formula	symmetry	system	functional	remark	result
MgHgGe2P4	I-4, #82	-	HSE06	-	onset of strong absorption (10 per μm) 2.683 eV; reflectance at 589 nm 31.51 %; refractive index at 589 nm 3.555; extinction coefficient at 589 nm 0.120; refractive index at 193 nm 2.009; extinction coefficient at 193 nm 2.554
chromium(II) selenide	P6_3/mmc, #194	-	LDA	-	energy of formation -0.15 eV per atom
Pd2Au8InSn	P-1	-1.5% biaxial strain in the (001) plane	r2SCAN	-	volume 17.6 Å³ per atom
Co2NiIr2Al5	P-1	P-1 order	r2SCAN	doubtful: a missing or small moment may come from starting with too little spin, or none	energy of formation -0.75 eV per atom